First-principles data

## NH2 adsorbed on Ir(111)
rev-vdW-DF2 results
shortest adsorbate-to-substrate N–Ir bond distance: 2.09 angstrom
intra-adsorbate N–H bond length: 1.02 angstrom